HISS predicts that RuIrCo$_{3}$ (Imm2) has a net magnetization of 1.65 μB per atom.
LDA gives the (10$\bar{1}$0) surface of MnNiSn (P6$_{3}$/mmc) (11.2 Å film) a mean density of states in a window of roughly ±0.2 eV centred on E$_{F}$ of 0.751 states/eV per atom, a spin polarization around the Fermi energy of -34.18 % and a highest spin magnetic moment among all atomic sites of 3.962 μ_B.
r²SCAN gives the (100) surface of TiTaCu (P4/nmm) (9.5 Å film) a mean density of states in a window of roughly ±0.2 eV centred on E$_{F}$ of 0.937 states/eV per atom.
r²SCAN predicts that the (010) surface of Ti$_{3}$VC$_{2}$N$_{2}$ (C2/m) (6.0 Å film) has a mean nearest-neighbour distance of 1.990 Å, a film thickness measured between the outermost atomic centers of 4.559 Å and a minimum interatomic distance of 1.922 Å.
PET-OMat-S+D3(BJ) (machine-learned potential) gives a neutral Al-on-Sb antisite in GaAl3As3Sb (P3m1) (32-atom cell, from the pure elements) a formation energy of 1.94 eV.
r²SCAN predicts that substitutional Bi on the Se site (Bi$_{Se}$) (site 1 of 2) in SnGe$_{4}$Se$_{2}$Te$_{3}$ (R3m) (1 in 8) has a substitution energy E$_{sub}$ of 1.06 eV.
HSE06 gives the (110) surface of NaTl$_{2}$AlF$_{6}$ (Fm$\bar{3}$m) (5.9 Å film) an ionization potential of 7.70 eV.
r2SCAN+rVV10 gives FePd$_{4}$ (I4/m) an atomic volume of 14.3 Å³ per atom.
PBEsol predicts that the (11$\bar{2}$0) surface of RaCd$_{2}$As$_{2}$ (P$\bar{3}$m1) (4.5 Å film) has a theoretical direct band gap of 0.844 eV.
LDA gives substitutional As on the Pd site (As$_{Pd}$) in pyrite-type palladium dinitride (Pa$\bar{3}$) (6.25% As) (remark: doubtful: a missing or small moment may come from starting with too little spin, or none) a theoretical E$_{LUMO}$ − E$_{HOMO}$ of 0.000 eV.
PBEsol gives substitutional Ga on the Al site (Ga$_{Al}$) in Co$_{2}$AlGe (Fm$\bar{3}$m) (1 in 8) a mean density of states in a window of roughly ±0.4 eV centred on E$_{F}$ of 0.507 states/eV per atom, a spin polarization around the Fermi energy of 14.62 %, a net spin magnetization integrated over the cell of 9.493 μ_B and a highest spin magnetic moment among all atomic sites of 0.633 μ_B.
OFR2 predicts that a neutral vacancy on the Se sublattice (V$_{Se}$) (site 2 of 3) in Sc$_{5}$TeSe$_{5}$ (P$\bar{1}$) (33-atom cell, from the pure elements) (remark: doubtful: it includes the strain energy of another functional's geometry) has a formation energy of 4.14 eV.